Simulation summary

Crystal & Space group & Functional & net magnetic moment [μB per formula unit] \\
\hline
cubic Cs$_{2}$CuCmCl$_{6}$ & Fm$\bar{3}$m, no. 225 & r²SCAN+rVV10 & 0.00 \\